First-principles data

Bi1 Ga2 Te1 (space group No. 164), (0001) surface / RPBE / E_ads of CO (RPBE) -0.01 eV
LiIrAl2 (space group Fm-3m), (110) surface, slab: large / RPBE / E_ads of CO (RPBE) -1.37 eV
CoCdIn2 (space group P42/mnm), (111) surface / RPBE (remark: relaxed again to a volume 9% larger than its try's) / E_ads of CO (RPBE) -1.84 eV / E_ads of COOH (RPBE) -0.77 eV / E_ads(CO) − E_ads(COOH) (RPBE) -1.07 eV
Mn6 Sm1 Sn6 (space group No. 191), (10-11) surface / RPBE / E_ads of CO (RPBE) -1.33 eV / E_ads of COOH (RPBE) -0.61 eV / E_ads(CO) − E_ads(COOH) (RPBE) -0.71 eV
ordered PtSe0.25S0.75 (space group No. 115) / RPBE (remark: −1.22 eV on another face) / E_ads of CO (RPBE) -1.51 eV
Ruddlesden-Popper Sr3Mo2O7 (space group I4/mmm), (001) surface / RPBE / E_ads of CO (RPBE) -0.273 eV
C2 Nb2 Ti1 (space group No. 166), (01-15) surface / RPBE / E_ads of CO (RPBE) -2.16 eV
Heusler Ni2NbSn, (110) surface / RPBE / E_ads of CO (RPBE) -1.55 eV
Pd3AuGa4 (space group R3), (3-1-21) surface, slab: large / RPBE / E_ads of CO (RPBE) -0.66 eV
Nd2Ni2Al (space group Immm), (011) surface / RPBE / E_ads of CO (RPBE) -1.72 eV
β-Nb2N, (0001) surface / RPBE / E_ads of CO (RPBE) -2.32 eV
Al1 Hf3 (space group No. 194), (0001) surface / RPBE / E_ads of CO (RPBE) -2.194 eV
GdIrSb (space group Pnma), (100) surface, slab: large / RPBE / E_ads of CO (RPBE) -1.615 eV
S4 Sc3 (space group No. 12), (31-1) surface / RPBE / E_ads of CO (RPBE) -0.44 eV
As4 Pd6 Sr1 (space group No. 187) / RPBE (remark: −1.36 eV and −0.89 eV on other faces) / E_ads of CO (RPBE) -1.08 eV
Au, (111) surface / RPBE / E_ads of CO (RPBE) 0.03 eV / E_ads of COOH (RPBE) 0.16 eV / E_ads(CO) − E_ads(COOH) (RPBE) -0.13 eV
Ta2Mo2C3 (space group R-3m), (10-17) surface, slab: large / RPBE / E_ads of CO (RPBE) -1.50 eV
Os1 Ta1 Zr1 (space group No. 129), (110) surface / RPBE / E_ads of CO (RPBE) -3.16 eV
La3Pd4 (space group R-3) / RPBE (remark: −0.75 eV and −1.06 eV on other faces) / E_ads of CO (RPBE) -1.12 eV
ZrTa2C3 (space group Immm), (010) surface / RPBE / E_ads of CO (RPBE) -0.569 eV
V2MnCo3Ga2 (space group Pn-3m), (110) surface / RPBE / E_ads of CO (RPBE) -1.758 eV
Hf2GaC (space group P63/mmc), (0001) surface, slab: large / RPBE / E_ads of CO (RPBE) -2.50 eV
C2 Ta3 (space group No. 71), (103) surface, slab: large / RPBE / E_ads of CO (RPBE) -2.616 eV
Al1 B8 Nb1 Sc2 (space group No. 191), (0001) surface / RPBE / E_ads of CO (RPBE) -1.10 eV
Ti3Rh2In3 (space group P-62m), (11-21) surface, slab: large / RPBE / E_ads of CO (RPBE) -1.553 eV
O3 Ti1 V1 (space group No. 161), (11-20) surface / RPBE / E_ads of CO (RPBE) -0.948 eV
RuBe2 (space group P63/mmc), (0001) surface / RPBE / E_ads of CO (RPBE) -1.477 eV
TaW7 (space group Im-3m), (211) surface, slab: large / RPBE / E_ads of CO (RPBE) -1.739 eV
luzonite-type In0.75Ga0.25As (space group No. 215), (100) surface / RPBE (remark: relaxed again to a volume 9% larger than its try's) / E_ads of CO (RPBE) -0.03 eV
Ce1 Mg1 Ru1 (space group No. 12), (100) surface, slab: large / RPBE / E_ads of CO (RPBE) -1.18 eV